Within r2SCAN, an In atom (bonded to 6 O at 2.10 to 2.48 Å) in amorphous In-Ga-Zn oxide (In:Ga:Zn = 2:1:1) (defect-free, quenched sample 8) (remark: such values missed their lab check, which had only other elements; a learned potential made the glass) is found to have a ¹¹⁵In nuclear quadrupole coupling constant (C_Q) of 108 MHz and a ηQ of 0.38.
An In atom (neighbours O at 2.06, 2.13, 2.13, 2.14 and 2.19 Å; nearest metal In at 3.13 Å; 2.26 Å from the defect) at an O vacancy (charge +2; the missing O was bonded to 2 In and 1 Ga; nearest metals Ga at 2.1 Å, In at 2.2 Å, In at 2.3 Å, In at 3.2 Å and Zn at 3.3 Å) in amorphous oxide with a metal composition of In:Ga:Zn = 3:1:1 was studied in LAK on r2SCAN geometries (remark: such values missed their lab check, which had only other elements; a learned potential made the glass; includes a lasting rearrangement of the glass), where its ¹¹⁵In nuclear quadrupole coupling constant (C_Q) equals 296 MHz and its ηQ equals 0.54.
An In atom (bonded to 5 O and 1 H; to 5 O without the defect; 2.19 Å from the defect) at interstitial H (charge -1; as H on metal; nearest metals Ga at 1.5 Å, In at 2.2 Å, Ga at 2.7 Å, Ga at 3.1 Å and Ga at 3.2 Å) in amorphous indium-gallium oxide (1:5 In:Ga) was studied in LAK on r2SCAN geometries (remark: such values missed their lab check, which had only other elements; a learned potential made the glass; usually not the lowest form at this charge), where its ¹¹⁵In nuclear quadrupole coupling constant (C_Q) equals -223 MHz.
An In atom (bonded to 4 O at 2.06 to 2.11 Å) in amorphous indium-zinc oxide (1:1 In:Zn) (undefected host, quenched structure no. 6) was studied in r2SCAN (remark: such values missed their lab check, which had only other elements; a learned potential made the glass), where its ¹¹⁵In nuclear quadrupole coupling constant (C_Q) equals 355 MHz and its ηQ equals 0.23.
Within HSE06 on r2SCAN geometries, an In atom (bonded to 5 O; 3.12 Å from the defect) at an O vacancy holding one H (charge -1; as H on metal; the missing O was bonded to 2 In and 2 Zn; nearest metals In at 1.9 Å, Zn at 2.1 Å, Zn at 2.1 Å, In at 2.2 Å and Zn at 3.5 Å) in amorphous indium-zinc oxide (1:2 In:Zn) (remark: such values missed their lab check, which had only other elements; a learned potential made the glass; it may ionize in a larger cell; metals trap two of the electrons, and in HSE06 such forms are almost never as stable as charge +1) is found to have a ¹¹⁵In nuclear quadrupole coupling constant (C_Q) of 146 MHz.
An In atom (bonded to 5 O; to 6 O without the defect; 3.81 Å from the defect) at an O vacancy (charge +2; the missing O was bonded to 1 In and 2 Ga; nearest metals Ga at 2.0 Å, Ga at 2.3 Å, In at 2.5 Å, Ga at 2.9 Å and Ga at 3.1 Å) in amorphous indium-gallium oxide (1:2 In:Ga) was studied in r2SCAN (remark: such values missed their lab check, which had only other elements; a learned potential made the glass; the sign means little, as η is near 1), where its ¹¹⁵In nuclear quadrupole coupling constant (C_Q) equals -269 MHz and its ηQ equals 0.98.
Within HSE06 on r2SCAN geometries, an In atom (bonded to 5 O at 2.09 to 2.23 Å) in amorphous indium-gallium oxide (3:1 In:Ga) (undefected host, quenched structure no. 6) (remark: such values missed their lab check, which had only other elements; a learned potential made the glass) is found to have a ¹¹⁵In nuclear quadrupole coupling constant (C_Q) of 182 MHz.
An In atom (bonded to 5 O; 2.87 Å from the defect) at interstitial H (charge +1; as a hydroxyl; nearest metals In at 2.8 Å, Zn at 2.8 Å, In at 2.9 Å, Ga at 3.4 Å and In at 3.7 Å) in amorphous oxide with a metal composition of In:Ga:Zn = 10:1:1 was studied in r2SCAN (remark: such values missed their lab check, which had only other elements; a learned potential made the glass; includes a lasting rearrangement of the glass), where its ¹¹⁵In nuclear quadrupole coupling constant (C_Q) equals -270 MHz and its ηQ equals 0.32.
Within LAK on r2SCAN geometries, an In atom (neighbours O at 2.10, 2.16, 2.16, 2.21, 2.22 and 2.35 Å; nearest metal In at 2.95 Å; 2.31 Å from the defect) at an O vacancy (charge +2; the missing O was bonded to 4 In; nearest metals In at 2.3 Å, In at 2.7 Å, In at 2.7 Å, In at 2.9 Å and In at 3.5 Å) in amorphous indium-zinc oxide (5:1 In:Zn) (remark: such values missed their lab check, which had only other elements; a learned potential made the glass; includes a lasting rearrangement of the glass) is found to have a ¹¹⁵In nuclear quadrupole coupling constant (C_Q) of 209 MHz and a ηQ of 0.69.
An In atom (bonded to 5 O; 3.71 Å from the defect) at an O vacancy holding one H (charge +1; as H on metal; the missing O was bonded to 3 Ga; nearest metals Ga at 1.7 Å, Ga at 2.0 Å, Ga at 2.3 Å, Ga at 3.3 Å and In at 3.5 Å) in amorphous In-Ga oxide (In:Ga = 1:1) was studied in LAK on r2SCAN geometries (remark: such values missed their lab check, which had only other elements; a learned potential made the glass), where its ¹¹⁵In nuclear quadrupole coupling constant (C_Q) equals -221 MHz.
An In atom (bonded to 6 O; 3.81 Å from the defect) at an O vacancy holding one H (charge -1; as H on metal; the missing O was bonded to 2 In, 1 Ga and 1 Zn; nearest metals Ga at 1.8 Å, In at 2.1 Å, In at 2.2 Å, Zn at 2.2 Å and In at 3.5 Å) in amorphous In-Ga-Zn oxide (In:Ga:Zn = 5:1:3) was studied in HSE06 on r2SCAN geometries (remark: such values missed their lab check, which had only other elements; a learned potential made the glass; it may ionize in a larger cell; metals trap two of the electrons, and in HSE06 such forms are almost never as stable as charge +1), where its ¹¹⁵In nuclear quadrupole coupling constant (C_Q) equals -180 MHz.
Within LAK on r2SCAN geometries, an In atom (bonded to 5 O; 3.71 Å from the defect) at an O vacancy (charge +2; the missing O was bonded to 1 In and 2 Ga; nearest metals Ga at 2.1 Å, Ga at 2.2 Å, In at 2.3 Å, Ga at 3.2 Å and In at 3.5 Å) in amorphous indium-gallium oxide (2:1 In:Ga) (remark: such values missed their lab check, which had only other elements; a learned potential made the glass) is found to have a ¹¹⁵In nuclear quadrupole coupling constant (C_Q) of -178 MHz.
Within r2SCAN, an In atom (bonded to 5 O; 3.84 Å from the defect) at an O vacancy holding one H (charge +1; as H on metal; the missing O was bonded to 4 Zn; nearest metals Zn at 1.9 Å, Zn at 1.9 Å, Zn at 1.9 Å, Zn at 2.2 Å and Ga at 3.4 Å) in amorphous oxide with a metal composition of In:Ga:Zn = 5:1:6 (remark: such values missed their lab check, which had only other elements; a learned potential made the glass) is found to have a ¹¹⁵In nuclear quadrupole coupling constant (C_Q) of -214 MHz and a ηQ of 0.76.
Within LAK on r2SCAN geometries, an In atom (with a share of the trapped electrons; neighbours O at 2.14, 2.17, 2.19, 2.21 and 2.32 Å; nearest metal In at 3.00 Å; 2.94 Å from the defect) at interstitial H (charge -1; as a hydroxyl; nearest metals In at 2.3 Å, In at 2.6 Å, In at 2.7 Å, In at 2.9 Å and In at 3.0 Å) in amorphous In2O3 (remark: such values missed their lab check, which had only other elements; a learned potential made the glass; metals trap two of the electrons, and in HSE06 such forms are almost never as stable as charge +1; includes a lasting rearrangement of the glass) is found to have a ¹¹⁵In nuclear quadrupole coupling constant (C_Q) of -153 MHz and a ηQ of 0.77.
Within r2SCAN, an In atom (bonded to 5 O; to 6 O without the defect; 2.30 Å from the defect) at interstitial H (charge -1; as a hydroxyl; nearest metals Ga at 2.3 Å, In at 2.3 Å, In at 2.6 Å, In at 2.9 Å and Ga at 2.9 Å) in amorphous oxide with a metal composition of In:Ga:Zn = 3:2:1 (remark: such values missed their lab check, which had only other elements; a learned potential made the glass; it may ionize in a larger cell; metals trap two of the electrons, and in HSE06 such forms are almost never as stable as charge +1) is found to have a ¹¹⁵In nuclear quadrupole coupling constant (C_Q) of -213 MHz and a ηQ of 0.27.
An In atom (bonded to 6 O; 3.70 Å from the defect) at an O vacancy holding two H (charge +2; as one H on metal and a hydroxyl; the missing O was bonded to 1 In and 2 Ga; nearest metals Ga at 1.9 Å, In at 2.1 Å, Ga at 2.5 Å, In at 3.1 Å and Ga at 3.5 Å) in amorphous oxide with a metal composition of In:Ga:Zn = 2:3:1 was studied in LAK on r2SCAN geometries (remark: such values missed their lab check, which had only other elements; a learned potential made the glass), where its ¹¹⁵In nuclear quadrupole coupling constant (C_Q) equals 238 MHz.
Within LAK on r2SCAN geometries, an In atom (bonded to 6 O; 2.50 Å from the defect) at interstitial H (charge +1; as a hydroxyl; nearest metals Zn at 2.3 Å, In at 2.5 Å, In at 2.5 Å, In at 2.7 Å and In at 2.8 Å) in amorphous indium-zinc oxide (1:3 In:Zn) (remark: such values missed their lab check, which had only other elements; a learned potential made the glass) is found to have a ¹¹⁵In nuclear quadrupole coupling constant (C_Q) of 151 MHz.
An In atom (bonded to 5 O at 2.06 to 2.28 Å) in amorphous indium-zinc oxide (2:1 In:Zn) (undefected host, quenched structure no. 4) was studied in HSE06 on r2SCAN geometries (remark: such values missed their lab check, which had only other elements; a learned potential made the glass; the sign means little, as η is near 1), where its ¹¹⁵In nuclear quadrupole coupling constant (C_Q) equals -211 MHz.
Within HSE06 on r2SCAN geometries, an In atom (bonded to 4 O; to 5 O without the defect; 2.35 Å from the defect) at an O vacancy holding one H (charge +1; as H on metal; the missing O was bonded to 2 In, 1 Ga and 1 Zn; nearest metals In at 2.0 Å, Zn at 2.1 Å, In at 2.4 Å, Ga at 3.0 Å and Ga at 3.3 Å) in amorphous In-Ga-Zn oxide (In:Ga:Zn = 1:3:2) (remark: such values missed their lab check, which had only other elements; a learned potential made the glass) is found to have a ¹¹⁵In nuclear quadrupole coupling constant (C_Q) of 268 MHz.
An In atom (neighbours O at 2.08, 2.15, 2.19, 2.42 and 2.61 Å; H at 1.75 Å; nearest metal Ga at 2.99 Å; 1.75 Å from the defect) at interstitial H (charge -1; as H on metal; nearest metals In at 1.7 Å, Ga at 1.8 Å, Ga at 2.5 Å, Zn at 3.1 Å and Ga at 3.4 Å) in amorphous oxide with a metal composition of In:Ga:Zn = 1:2:1 was studied in r2SCAN (remark: such values missed their lab check, which had only other elements; a learned potential made the glass; usually not the lowest form at this charge; includes a lasting rearrangement of the glass), where its ¹¹⁵In nuclear quadrupole coupling constant (C_Q) equals -412 MHz and its ηQ equals 0.77.
An In atom (bonded to 6 O; 3.97 Å from the defect) at an O vacancy (charge +2; the missing O was bonded to 2 In and 1 Zn; nearest metals Zn at 2.4 Å, Zn at 2.6 Å, In at 2.7 Å, In at 3.0 Å and In at 3.1 Å) in amorphous oxide with a metal composition of In:Ga:Zn = 2:1:3 was studied in HSE06 on r2SCAN geometries (remark: such values missed their lab check, which had only other elements; a learned potential made the glass), where its ¹¹⁵In nuclear quadrupole coupling constant (C_Q) equals 199 MHz.
An In atom (bonded to 4 O and 1 H; to 5 O without the defect; 2.02 Å from the defect) at an O vacancy holding two H (charge +2; as one H on metal and a hydroxyl; the missing O was bonded to 2 In and 2 Zn; nearest metals In at 2.1 Å, In at 2.1 Å, Zn at 2.2 Å, Zn at 2.5 Å and Ga at 3.4 Å) in a-InGaZnO4 cooled at a rate of 3 × 10¹² K/s was studied in LAK on r2SCAN geometries (remark: such values missed their lab check, which had only other elements; a learned potential made the glass), where its ¹¹⁵In nuclear quadrupole coupling constant (C_Q) equals -259 MHz.